r2SCAN run on ScCo₄Sb₂ (scandium cobalt antimonide) (P4₂/mnm), Lu at the Sc position, 1 in 4 finished: cell parameter a = 7.346 angstrom, c-axis lattice parameter = 4.094 angstrom, mean dopant–neighbour distance over the 18 closest atoms = 3.251 angstrom, relative change in volume per atom = 0.873 %
HSE06 run on intermetallic Hf₂Ni₃CuAl₂ (P3m1), neutral Al-on-Ni antisite defect (next to 3 Al, 4 Hf and 4 Ni), 32-atom cell, from the pure elements (remark: doubtful: it includes the strain energy of another functional's geometry) finished: energy of formation = 0.6 eV
HSE12s run on BaLa3, (11-20) film, about 11 Å thick, with Eu for the outermost Ba finished: mean density of states in a window of roughly ±0.2 eV centred on EF = 1.376 states/eV per atom, electron spin polarization in an energy window around EF = -0.49 %, largest single-site spin moment (m_max) = 7.215 μ_B
vdW-DF2 run on intermetallic ScHf₂Pt₂ (P4/mbm), neutral Hf-on-Sc antisite defect, 30-atom cell, from the pure elements (remark: doubtful: it includes the strain energy of another functional's geometry) finished: energy of formation = 0.4 eV
LDA run on intermetallic Nb₅Al₃, (101)-oriented film, about 11 Å thick finished: mean density of states in a window of roughly ±0.2 eV centred on EF = 0.899 states/eV per atom
r2SCAN run on Cu₂ZnHg₃B₂Se₈ (C2) finished: E_f = -0.3 eV atom⁻¹
WC run on intermetallic TaCu₂Al (110) surface (P4mm), 9.9 Å film finished: workfunction = 4.2 eV
HSE06 run on intermetallic WRu₄Al₃ (100) surface (I4/mmm), 4.2 Å film finished: workfunction = 4.7 eV
rev-vdW-DF2 run on Ba₄Se₂IBr (P2/m), Te at the Se position (site 2 of 2), 1 in 8 finished: mean density of states in a window of roughly ±0.4 eV centred on EF = 0.495 states/eV per atom
vdW-DF-cx run on Ta₄MoS₃Se₇ (Cm), Cl at the S position (site 1 of 3), 1 in 9 (remark: doubtful: it includes the strain energy of another functional's geometry) finished: substitution energy = -0.6 eV
PBEsol run on Pd8AgGa2 (C2/m) finished: mean density of states in a window of roughly ±0.4 eV centred on EF = 0.586 states/eV per atom, GH = 49.68 GPa, E_Hill = 136.3 GPa, Poisson's ratio from the Hill-averaged bulk and shear moduli = 0.372, isotropic aggregate VP = 4.635 km s⁻¹, speed of sound (shear waves, polycrystal) = 2.093 km s⁻¹
r2SCAN run on intermetallic SrPd₂Al (Pmmn) finished: E_f = -0.8 eV atom⁻¹
PBEsol+D3(BJ) run on Ga₂Al₃P₅ (gallium aluminum phosphide) (C2), (100) face, 12.9 Å film finished: E_vac − E_CBM = 4.5 eV
r2SCAN+rVV10 run on HfTi₃O₈ (hafnium titanium oxide) (Cm), neutral Ti-site vacancy (site 2 of 3), 36-atom cell, from the pure elements finished: energy of formation = 16.7 eV
rSCAN run on In2Ga3PAs4 (Cm), Al substituting for In (next to 3 As and 1 P), 1 in 6 finished: computed largest eigenvalue gap in the neighborhood of the Fermi level = 0.766 eV, computed electronic gap between occupied and empty levels = 0.766 eV
HSE06 run on Pb₂CdSTe₂ (P3̄m1) finished: cell parameter a = 4.381 angstrom, c-axis lattice parameter = 10.66 angstrom, mass per unit volume = 7.630 g cm⁻³, average nearest-neighbor distance = 3.021 angstrom, shortest nearest-neighbor distance = 3.005 angstrom
SevenNet-0+D3(BJ) (machine-learned potential) run on RbLiRhF₆ (rubidium lithium rhodium fluoride) (P312) finished: E_f = -2.2 eV atom⁻¹
HSE06 run on Ag2HgGeSe2Te2 (C2), Cd substituting for Hg, 1 in 4 finished: computed largest eigenvalue gap in the neighborhood of the Fermi level = 0.494 eV, computed electronic gap between occupied and empty levels = 0.494 eV
HSE06 run on BaCu2Al, (11-20) film, about 13 Å thick (on the ordered crystal's own axes), with Sr for the outermost Ba finished: workfunction = 3.6 eV
r2SCAN run on intermetallic Au₄Ag₃In₂ (001) surface (C2/m), 8.4 Å film finished: workfunction = 4.3 eV
r2SCAN+rVV10 run on γ2-Mn₅Al₈ (R3m), Ir at the Al position (next to 9 Al and 3 Mn), 1 in 16 finished: mean density of states in a window of roughly ±0.4 eV centred on EF = 0.407 states/eV per atom, electron spin polarization in an energy window around EF = -29.40 %, net magnetic moment of the simulation cell (spin only) = 29.96 μ_B, largest single-site spin moment (m_max) = 3.421 μ_B
r2SCAN run on Yb₄Rh₇Sb₆ (ytterbium rhodium antimonide) (Im3̄m) (remark: doubtful) finished: mean density of states in a window of roughly ±0.4 eV centred on EF = 3.742 states/eV per atom
r2SCAN run on AlSiCN (P3m1) finished: cell volume per atom = 10 Å^3/atom
HSE06 run on Cu₃AgGa₂Al₂Te₈ (C2) finished: ΔE_mix vs. I4̄2m Cu₂GaAlTe₄ and I4̄2m Ag₂GaAlTe₄ = 4.671 meV atom⁻¹
DD-RSH-CAM run on SrCaMg₄Al₄N₈ (P1) finished: median energy of optical transitions = 8.783 eV
BLYP run on CuTeSe (001) surface (P2₁3), 6.3 Å film finished: workfunction = 4.8 eV
r2SCAN+D3(BJ)+SOC run on BaCu₂Si (barium copper silicide) (Pmmn), neutral Cu interstitial, 32-atom cell finished: mean density of states in a window of roughly ±0.4 eV centred on EF = 0.398 states/eV per atom
r2SCAN run on Ti₄TaNb₃C₈ (titanium tantalum niobium carbide) (C2/m), neutral Nb-on-Ti antisite defect (site 2 of 2), 48-atom cell, from the pure elements finished: energy of formation = 0.8 eV
r2SCAN run on intermetallic ZrCuGa (P6̄m2) finished: cell parameter a = 4.164 angstrom, c-axis lattice parameter = 6.596 angstrom
r2SCAN run on intermetallic Ta₅Al₆ (Cmmm) finished: mean density of states in a window of roughly ±0.4 eV centred on EF = 0.478 states/eV per atom
HSEsol run on intermetallic K₃Na₃Bi₂ (112̄0) surface (P3m1), 14.1 Å film finished: computed band-gap energy = 0.4 eV
PBEsol run on inverse Heusler Mn2CoAl (F-43m), Zr substituting for Al, 1 in 8 (remark: doubtful) finished: cell parameter a = 5.688 angstrom, mean dopant–neighbour distance over the 8 closest atoms = 2.507 angstrom, relative change in volume per atom = 2.252 %